Calculated properties

RPBE//rev-vdW-DF2 predicts that P(CH3)3 adsorbed on Al-terminated θ-CuAl2(001) precovered with 10.9 Al per nm² (1.46 nm² of surface per periodic cell) (remark: the same calculation in rev-vdW-DF2 missed its lab check on clean surfaces) has an adsorbate binding energy (negative = attractive) of -0.65 eV and a coverage-induced change in adsorption energy from the clean surface (positive if weaker) of -0.15 eV.
rev-vdW-DF2 gives CuCl adsorbed on Cu(111) (remark: this method missed its lab check) an adsorbate binding energy (negative = attractive) of -2.44 eV and a reaction energy of formation from solid copper, gaseous HCl and gaseous H2 of -0.35 eV.
RPBE//rev-vdW-DF2 predicts that MoF6 on F/Mo(110) at an F precoverage of 10.7 atoms/nm² (1.12 nm² of surface per periodic cell) (remark: the same calculation in rev-vdW-DF2 missed its lab check on clean surfaces; the layer rearranges into a higher form than its reference, and a lower one may exist; the layer has a lower arrangement that the search missed) has an adsorbate binding energy (negative = attractive) of -0.54 eV and a coverage-induced change in adsorption energy from the clean surface (positive if weaker) of 0.92 eV.
RPA@PBEsol//r2SCAN+rVV10 predicts that AlMe3 adsorbed on bare Si(111), with adatoms and rest atoms (2×2) (molecular adsorption, coverage 0.65 nm⁻²) (remark: not checked against measurements; counts from the monomer, though the vapour can be largely dimers; at best metastable, as a reacted form is lower in r2SCAN+rVV10) has an electronic adsorption energy ΔE_ads, exothermic negative of -0.91 eV.
HSE06-D3//r2SCAN+rVV10 predicts that RuCp2 adsorbed on bare anatase TiO2(101) (coverage 0.86 per nm², intact) (remark: not checked against measurements) has an electronic adsorption energy ΔE_ads, exothermic negative of -0.79 eV.
r2SCAN+rVV10 gives O2 adsorbed on α-cristobalite SiO2(101) with 4.9 F per nm² (coverage 0.61 per nm², intact) (remark: not checked against measurements) an electronic adsorption energy ΔE_ads, exothermic negative of -0.15 eV.
r2SCAN+rVV10 predicts that acetylacetone (enol) adsorbed on Si0.5Ge0.5(100)-(2×1), with one H on each dimer atom (molecular adsorption, coverage 0.82 nm⁻²) (remark: not checked against measurements; one random arrangement of the alloy; at best metastable, as a reacted form is lower in r2SCAN+rVV10) has an electronic adsorption energy ΔE_ads, exothermic negative of -0.43 eV.
HSE06-D3//r2SCAN+rVV10 gives AlCl3/m-ZrO2(-111) (clean surface) (molecular adsorption, coverage 0.75 nm⁻²) (remark: not checked against measurements; counts from the monomer, though the vapour can be largely dimers; at best metastable, as a reacted form is lower in r2SCAN+rVV10) an electronic adsorption energy ΔE_ads, exothermic negative of -3.73 eV.
r2SCAN+rVV10//rev-vdW-DF2 predicts that adsorbed HF on Si-terminated tetragonal WSi2(112) (remark: the same calculation in rev-vdW-DF2 missed its lab check) has an adsorbate binding energy (negative = attractive) of -0.30 eV.
ωB97M-V//r2SCAN+rVV10 gives 1,4-di-tert-butyl-1,4-diazabutadiene adsorbed on hydroxylated α-Al2O3(0001), with 15.3 bridging OH per nm² (molecular adsorption, coverage 0.73 nm⁻²) (remark: not checked against measurements) an electronic adsorption energy ΔE_ads, exothermic negative of -1.01 eV.
rev-vdW-DF2//r2SCAN+rVV10 predicts that RuCp2 adsorbed on Ge(100)-(2×1), with one OH and one H on each dimer, and every OH on the same side of the row (molecular adsorption, coverage 0.78 nm⁻²) (remark: not checked against measurements) has an electronic adsorption energy ΔE_ads, exothermic negative of -0.63 eV.
rev-vdW-DF2 gives TiI4 on Ru(0001) bearing a (2×2) quarter layer of O at hcp sites (molecular adsorption, coverage 0.99 nm⁻²) (remark: not checked against measurements; partly dissociated, with a bond stretched by over 18%; at best metastable, as a reacted form is lower in r2SCAN+rVV10; a bond of the surface opens) an electronic adsorption energy ΔE_ads, exothermic negative of -4.34 eV.
optB88-vdW//rev-vdW-DF2 predicts that adsorbed SiF3I on the Si-terminated (011) facet of IrSi (axes chosen so that b < a < c) (remark: the same calculation in rev-vdW-DF2 missed its lab check) has an adsorbate binding energy (negative = attractive) of -0.51 eV and a formation energy (gas-phase reference states: HF, SiH4, HI, H2) of -5.11 eV.
r2SCAN+rVV10//rev-vdW-DF2 predicts that F adatom on Ir(111) precovered with 7.8 F atoms per nm² (1.03 nm² of surface per periodic cell) (remark: the same calculation in rev-vdW-DF2 missed its lab check on clean surfaces) has an adsorbate binding energy (negative = attractive) of -3.39 eV and a coverage-induced change in adsorption energy from the clean surface (positive if weaker) of 0.13 eV.
vdW-DF2 gives SiMe3(OH) adsorbed on TiN(111), with a full layer of NH in the places of the next N (molecular adsorption, coverage 1.08 nm⁻²) (remark: not checked against measurements; an idealized termination) an electronic adsorption energy ΔE_ads, exothermic negative of -0.51 eV.
HSE06-D3//r2SCAN+rVV10 gives EtSH adsorbed on a free monolayer of WS2 (coverage 0.72 per nm², intact) (remark: not checked against measurements) an electronic adsorption energy ΔE_ads, exothermic negative of -0.50 eV.